DFT results

compound	symmetry	case	functional	result
MgHF	Ima2	-	PBEsol	mean atomic volume 10.6 Å³ per atom
Ir₄Ta₄LaBa₃	I4mm	in the Ba₃SrTa₄Ir₄ lattice	r2SCAN	average nearest-neighbor distance 2.890 Å; ⟨d_NN⟩ (La site, 14-fold coordination) 3.697 Å